Computed values

Compound  Space group  Case  Method  Remark  Result
La2AlGaO6  R-3  -  hybrid DFT (HSE06)  -  theoretical band gap 5.89 eV
scheelite-type zirconium orthogermanate  -  +1.5% (001) biaxial strain  DFT (PBEsol)  -  energy relative to the unstrained cell 6.591 meV/atom; mean in-plane stress, positive in tension 6.645 GPa
monoclinic Ga2 In1 N2 Sb1  Cm  -  MACE-MPA-0 (machine-learned potential)  -  shear modulus (Hill average) 17.94 GPa; Young's modulus (Hill average) 47.21 GPa; Poisson's ratio (Hill average) 0.316; longitudinal speed of sound in a polycrystal 3.465 km/s; transverse speed of sound in a polycrystal 1.797 km/s; elastic Debye temperature 220.1 K
rhombohedral Ni3 Y2 Zn1  R-3m  -  DFT (PBEsol)  -  elastic constant C33 183.7 GPa; elastic constant C44 28.20 GPa; Poisson's ratio (Hill average) 0.333; longitudinal speed of sound in a polycrystal 4.858 km/s; transverse speed of sound in a polycrystal 2.429 km/s; elastic Debye temperature 325.1 K
tetragonal As1 Be4 Na4 P3  I4mm  under 9 GPa pressure  DFT (r2SCAN)  -  lowest optical phonon at the zone centre (negative if imaginary) 153.2 cm⁻¹; mean electronic relative permittivity 6.830; long-wavelength refractive index (mean over directions) 2.614
rhombohedral Ge5 S1 Te4  R3m  -  hybrid DFT (HSE06)  doubtful: two programs disagree under PBEsol  lattice constant c 85.32 Å
tetragonal In1 Sr4 Zn1  P4/mmm  -  DFT (PBEsol)  without LO-TO splitting  highest zone-center phonon 112 cm⁻¹
RbCdIrI4Cl2  C2  -  DFT (PBEsol)  doubtful  hole mass (harmonic mean over directions) 1.605 m_e